Calculated properties

Compound, System, Method, Remark, Binding energy (positive if bound) relative to interstitial F 5.3 Å into the Si (Fermi level at the VBM of Si) [eV], Binding energy (positive if bound) relative to interstitial F 5.3 Å into the Si (Fermi level at mid-gap of Si) [eV]
a regular Si-Si bond with added F near the interface of Si4O5N2 on Si(001), 1.0 Å into the Si from interface 1, r²SCAN, one site in one model; not checked against measurements, 1.55, 1.55